DFT results

| formula | symmetry | case | theory | result |
|---|---|---|---|---|
| Cu2ScCaSi2 | P-3m1 | - | r2SCAN | density of states within about 0.2 eV of the Fermi level 0.412 states/eV per atom; Drude plasma energy (mean over directions) 3.662 eV; Drude plasma energy (in the basal plane) 3.895 eV; Drude plasma energy (along c) 3.146 eV; resistivity times mean free path, ρλ (mean over directions) 17.95 10⁻¹⁶ Ω m²; resistivity times mean free path, ρλ (in the basal plane) 17.07 10⁻¹⁶ Ω m² |
| TaAlW2 | Fm-3m | - | LAK | density of states within about 0.2 eV of the Fermi level 1.003 states/eV per atom; mean Fermi velocity 3.818 10⁵ m/s |
| Cu3NiY4 | P4/mmm | - | r2SCAN | density of states within about 0.2 eV of the Fermi level 0.671 states/eV per atom |
| InPdScMg | F-43m | - | HSE06 | density of states within about 0.2 eV of the Fermi level 0.420 states/eV per atom; mean Fermi velocity 7.319 10⁵ m/s; shear modulus (Hill average) 28.29 GPa; Young's modulus (Hill average) 76.13 GPa; elastic constant C11 97.37 GPa; elastic constant C12 74.61 GPa |
| YCoSi | P4/nmm | - | PBEsol | density of states within about 0.2 eV of the Fermi level 0.953 states/eV per atom; spin polarisation near the Fermi level 8.45 %; largest spin moment on one atom 0.030 μB |
| In3CuY | I4mm | - | r2SCAN | density of states within about 0.2 eV of the Fermi level 0.209 states/eV per atom; Drude plasma energy (mean over directions) 4.049 eV; Drude plasma energy (in the basal plane) 4.609 eV; Drude plasma energy (along c) 2.590 eV; resistivity times mean free path, ρλ (mean over directions) 27.85 10⁻¹⁶ Ω m²; resistivity times mean free path, ρλ (in the basal plane) 22.23 10⁻¹⁶ Ω m² |
| CuAuV3 | I4mm | - | r2SCAN | density of states within about 0.2 eV of the Fermi level 0.775 states/eV per atom; Drude plasma energy (mean over directions) 3.553 eV; Drude plasma energy (in the basal plane) 3.839 eV; Drude plasma energy (along c) 2.895 eV; resistivity times mean free path, ρλ (mean over directions) 11.41 10⁻¹⁶ Ω m²; resistivity times mean free path, ρλ (in the basal plane) 9.820 10⁻¹⁶ Ω m² |
| Mo2W | P-1 | -1.5% biaxial strain in the (010) plane | PBEsol | density of states within about 0.2 eV of the Fermi level 0.572 states/eV per atom; energy relative to the unstrained cell 11.30 meV/atom; mean in-plane stress, positive in tension -7.785 GPa |
| CdPdMgBa | R3m | - | HSEsol | density of states within about 0.2 eV of the Fermi level 0.525 states/eV per atom; mean Fermi velocity 6.027 10⁵ m/s; shear modulus (Hill average) 14.47 GPa; Young's modulus (Hill average) 38.33 GPa; elastic constant C11 71.64 GPa; elastic constant C12 36.61 GPa |
| AgCu2InS4 | I-42m | - | PBEsol | density of states within about 0.2 eV of the Fermi level 0.651 states/eV per atom; shear modulus (Hill average) 15.50 GPa; Young's modulus (Hill average) 43.66 GPa; elastic constant C11 88.00 GPa; elastic constant C12 76.79 GPa; elastic constant C13 73.56 GPa |
| SnSiGe2 | Fmm2 | +4.5% biaxial strain in the (010) plane | r2SCAN+SOC | density of states within about 0.2 eV of the Fermi level 0.076 states/eV per atom |
| HfTe2 | P6_3mc | at 1.5 GPa | N12 | density of states within about 0.2 eV of the Fermi level 0.316 states/eV per atom |
| ScMgSi2 | P4/mmm | on the lattice of MgScGe2 | AM05 | density of states within about 0.2 eV of the Fermi level 0.494 states/eV per atom |
| CuSiSO2 | Pmc2_1 | at 4 GPa | MS-B86bl | density of states within about 0.2 eV of the Fermi level 0.294 states/eV per atom; spin polarisation near the Fermi level -71.58 %; largest spin moment on one atom 0.261 μB |
| Al2Cd3La | P6/mmm | - | LDA | density of states within about 0.2 eV of the Fermi level 0.526 states/eV per atom |
| Ti2C | P4_2/mnm | - | LDA | density of states within about 0.2 eV of the Fermi level 0.690 states/eV per atom |